{"compound": "perovskite BaTiO₃ supercell of 8 formula units with 1 Ti replaced by W and 1 Ba removed", "system": "lowest-energy arrangement found, stress-free, space group R3m, pseudocubic axes with a ≤ b ≤ c, single domain at 0 K, clamped strain", "method": "LDA", "remark": "the same calculation in r2SCAN+rVV10 missed its lab check; the cell is polar, so this may be a frozen ferroelectric's response", "lowest principal static permittivity": 67.2, "middle principal static permittivity": 103, "highest principal static permittivity": 103}
{"compound": "perovskite CaTiO₃ with 1 Bi and 1 K co-substituted on the Ca site in 8 formula units", "system": "putative ground state (lowest found), stress-free, Pmm2, pseudocubic a ≤ b ≤ c, single domain at 0 K, constant-strain (clamped) response", "method": "r2SCAN+rVV10 with PBEsol's Born charges and ε∞", "remark": "this method missed its lab check; the perovskite cell's tilts and polarity may come from its cation order; a very soft mode makes the permittivity uncertain along one axis; functionals disagree over twofold along one direction; functionals give different space groups; the cell is polar, so this may be a frozen ferroelectric's response; r2SCAN+rVV10 overestimates undoped CaTiO3's permittivity", "lowest principal static permittivity": 28.0, "middle principal static permittivity": 152, "highest principal static permittivity": 448}